DFT results

DFT (LDA) run on Ga3AlP2Sb2 (space group Pm), neutral Sb vacancy (next to 1 Al and 3 Ga), 32-atom cell, from the pure elements (remark: doubtful: it includes the strain energy of another functional's geometry) finished: defect formation energy = 2.78 eV
DFT-PBEsol run on Ag3 Ni3 O8 Te1 (space group C2/m), neutral vacancy on the O sublattice (next to 2 Ni and 1 Te), supercell size: 30 atoms, reference: pure elements (remark: doubtful) finished: defect formation energy = 1.58 eV
PET-OMAD-S (machine-learned potential) run on Cu5 Mo1 (space group R-3c), neutral vacancy on the Cu sublattice (next to 10 Cu and 2 Mo), 36-atom cell, Cu-rich growth conditions finished: defect formation energy = 1.09 eV
DFT-PBEsol run on YRuP (space group P-62m), neutral P vacancy (next to 3 Ru and 6 Y), 27-atom cell, from the pure elements finished: defect formation energy = 4.48 eV
r2SCAN+rVV10 run on Ac1 I6 Na2 Rb1 (space group R3), neutral vacancy on the I sublattice (3-fold site), supercell size: 30 atoms, reference: pure elements (remark: doubtful: it includes the strain energy of another functional's geometry) finished: defect formation energy = 4.22 eV
DFT-PBEsol run on Cu1 Se8 Ti4 (space group I-4m2), neutral N interstitial defect, supercell size: 26 atoms, reference: pure elements finished: defect formation energy = 0.61 eV
DFT-PBEsol run on Ag1 Ga12 Y3 (space group P4/mmm), neutral vacancy on the Y sublattice (site 2 of 2), supercell size: 32 atoms, reference: pure elements finished: defect formation energy = 2.78 eV
DFT (LDA) run on CaCuO2 (space group Cmmm), neutral Cu vacancy (10-fold site), 32-atom cell, from the pure elements (remark: doubtful: it includes the strain energy of another functional's geometry) finished: defect formation energy = 0.03 eV
rev-vdW-DF2 run on TaSn2Pt2Se10 (space group P-3m1), neutral F interstitial, 45-atom cell, from the pure elements (remark: doubtful: it includes the strain energy of another functional's geometry) finished: defect formation energy = -2.40 eV
r2SCAN+SOC run on Ge2 Mo1 Si2 W1 (space group P4/mmm), neutral antisite Si on the Mo sublattice, supercell size: 24 atoms, reference: pure elements finished: defect formation energy = 5.18 eV
DFT-PBEsol run on Pt7 Sc1 (space group Fm-3m), neutral vacancy on the Pt sublattice (next to 12 Pt), 32-atom cell, Sc-rich growth conditions finished: defect formation energy = 1.32 eV
r2SCAN-L run on Pd14 Sn1 Zr1 (space group P4/mmm), neutral vacancy on the Pd sublattice (site 4 of 5), supercell size: 32 atoms, reference: pure elements (remark: doubtful: it includes the strain energy of another functional's geometry) finished: defect formation energy = 0.86 eV
PET-OMat-S (machine-learned potential) run on Mo2 V1 (space group I4/mmm), neutral H interstitial defect, 27-atom cell, Mo-rich growth conditions finished: defect formation energy = 0.09 eV
rVV10 run on CuMnBr6 (space group C2/m), neutral Br vacancy (site 2 of 2), 24-atom cell, from the pure elements finished: defect formation energy = 0.88 eV
MS0 run on Mg4As3 (space group I-43d), neutral Mg vacancy, 56-atom cell, Mg-rich (remark: doubtful: it includes the strain energy of another functional's geometry) finished: defect formation energy = 2.11 eV
DFT-HSE06 run on Mo5 Ta3 (space group I4mm), neutral vacancy on the Ta sublattice (next to 8 Mo and 6 Ta), 32-atom cell, Mo-rich growth conditions (remark: doubtful: it includes the strain energy of another functional's geometry) finished: defect formation energy = 4.60 eV